First-principles data

According to HSE06, the (100) tetragonal LaIrSn<sub>3</sub> surface in #107 (11.9 Å film) has a calculated band gap of 0.00 eV.
At the vdW-DF level, the (100) surface of Ir3Zn in I4/mmm (7.6 Å film) shows a calculated band gap of 0.00 eV.
According to BEEF-vdW, the (100) tetragonal Ti<sub>2</sub>Co<sub>2</sub>Pd surface in #127 (13.5 Å film) has a calculated band gap of 0.00 eV.
At the HSE06 level, the (001) monoclinic PdAu<sub>2</sub>Sn<sub>2</sub> surface in #15 (6.6 Å film) shows a calculated band gap of 0.00 eV.
According to HSE06, the (100) tetragonal Na<sub>2</sub>CdSiSe<sub>4</sub> surface in #82 (6.7 Å film) has a calculated band gap of 2.94 eV.
At the HSE06+D3(BJ) level, a sheet of V2CS2 in P-3m1 (2 layers) shows a calculated band gap of 0.00 eV.
According to TPSSh, monoclinic Pb<sub>6</sub>S<sub>2</sub>Te<sub>3</sub>Se in #5 has a calculated band gap of 0.91 eV.
According to PBEsol, a (10-10)-cut slab of YAgSn (about 8 Å thick) has a calculated band gap of 0.00 eV.
According to SOGGA, V6CuAg3 in Amm2 has a calculated band gap of 0.00 eV.
According to HSE06, the (11-20) trigonal In<sub>2</sub>GeSTe<sub>2</sub> surface in #156 (4.1 Å film) has a calculated band gap of 1.20 eV.
At the LDA level, the (10-10) surface of Y3ZnGa2 in P-3m1 (8.6 Å film) shows a calculated band gap of 0.00 eV.
According to LDA (VWN), tetragonal Ir<sub>8</sub>Cu in #139 has a calculated band gap of 0.00 eV.
At the HSE06 level, the (10-10) hexagonal La<sub>3</sub>Pd<sub>2</sub>NiSn<sub>3</sub> surface in #189 (19.7 Å film) shows a calculated band gap of 0.00 eV.
At the HSE06@PBE level, Bi4Se3SCl4 in Pm shows a calculated band gap of 2.41 eV.
According to HSE06, the (110) surface of Ta3V2C5 in I4/mmm (6.5 Å film) has a calculated band gap of 0.00 eV.
At the HSE06 level, the (010) orthorhombic Cd<sub>3</sub>Se<sub>2</sub>Te surface in #43 (13.2 Å film) shows a calculated band gap of 1.95 eV.
According to HSE06, the (100) orthorhombic La<sub>2</sub>Al<sub>2</sub>Ge surface in #63 (6.1 Å film) has a calculated band gap of 0.00 eV.
At the HSE06 level, triclinic PdNi<sub>2</sub>Sn<sub>4</sub> in #2 shows a calculated band gap of 0.00 eV.
According to HISS+SOC, the (10-10) rhombohedral ZnPbF<sub>6</sub> surface in #148 (7.6 Å film) has a calculated band gap of 3.35 eV.
At the HISS level, the (100) surface of TaFePt2 in I4/mmm (5.7 Å film) shows a calculated band gap of 0.00 eV.
At the PBEsol level, cubic Mn<sub>2</sub>FeGe in #216 (remark: doubtful) shows a calculated band gap of 0.00 eV.
At the r2SCAN level, the (110) surface of BiAsSe in Pnma (7.0 Å film) shows a calculated band gap of 0.51 eV.
At the HSE06 level, the (100) tetragonal BeTl<sub>2</sub>SiTe<sub>4</sub> surface in #121 (12.5 Å film) shows a calculated band gap of 0.96 eV.
According to HSEsol, the (010) monoclinic Ba<sub>2</sub>ThCu<sub>2</sub>Se<sub>5</sub> surface in #12 (8.4 Å film) has a calculated band gap of 2.00 eV.